Computed values

VCl₂F₂ (P2/c) was studied in r2SCAN+rVV10, where its calculated minimum direct band gap equals 0.33 eV.

Ag₂HgO₂ (P4₁2₁2) was studied in hybrid DFT (HSE06), where its calculated minimum direct band gap equals 1.39 eV.

takedaite (Ca₃(BO₃)₂) was studied in DFT (r2SCAN), where its calculated minimum direct band gap equals 5.68 eV.

Li₅HF₆ (P1) was studied in hybrid DFT (HSE06), where its calculated minimum direct band gap equals 10.40 eV, its D_calc equals 2.45 g/cm3 and its energy relative to competing phases equals 54 meV atom⁻¹.

BaZn2P2 (I4/mmm) was studied in hybrid DFT (HSE06), where its calculated minimum direct band gap equals 0.98 eV and its D_calc equals 5.11 g/cm3.

NaLiZn₂N₂ (P4̄m2) was studied in hybrid DFT (HSE06), where its calculated minimum direct band gap equals 1.11 eV.

RbHgCl₃ (Pm3̄m) was studied in hybrid DFT (HSE06), where its calculated minimum direct band gap equals 2.19 eV and its calculated energy gap including spin-orbit interaction equals 0.45 eV.

Within r2SCAN+rVV10, BaTe (F4̄3m) is found to have a calculated minimum direct band gap of 3.10 eV.

Within r2SCANh, Ca3BN3 (P4/mmm) is found to have a calculated minimum direct band gap of 1.44 eV, a D_calc of 2.82 g/cm3 and an energy relative to competing phases of -50 meV atom⁻¹.

Li3Cu2O4 (C2/m) was studied in r2SCANh, where its calculated minimum direct band gap equals 1.48 eV and its D_calc equals 4.10 g/cm3.

Mn₂OCl₂ (I4̄m2) was studied in r2SCAN+U+rVV10, where its calculated minimum direct band gap equals 2.65 eV.

Within hybrid DFT (HSE06), glaserite K₃Na(SO₄)₂ is found to have a calculated minimum direct band gap of 7.57 eV.

Cs₂MnPdCl₆ (I4/mmm) was studied in PBE+U, where its calculated minimum direct band gap equals 1.13 eV.

Within DFT (r2SCAN), ThZr₂O₆ (Pmmn) is found to have a calculated minimum direct band gap of 4.45 eV.

Within hybrid DFT (HSE06), Rb₂LiLu(BO₃)₂ (P3̄m1) is found to have a calculated minimum direct band gap of 5.78 eV and a D_calc of 4.94 g/cm3.

Within hybrid DFT (HSE06), MnFe₂O₄ (Imma) is found to have a calculated minimum direct band gap of 2.39 eV, a D_calc of 5.03 g/cm3 and an energy relative to competing phases of 33 meV atom⁻¹. In the lab, MnFe2O4 (jacobsite, Fd-3m) shows a density of 4.99 g/cm³ (X-ray density).